crystal	theory	ideal work of separation [J m-2]	closest atomic contact across the interface [angstrom]	interface dipole Δ [eV]
P4/nmm Bi2OS2(001) on Fm-3m CaTe(100)	r2SCAN+rVV10	0.386	3.22	-0.0791